When an interstitial F atom in zircon (ZrSiO4) is calculated with hybrid DFT (HSE06), the distance from the F atom to its nearest neighbour, Zr (charge -1) is 2.18 Å.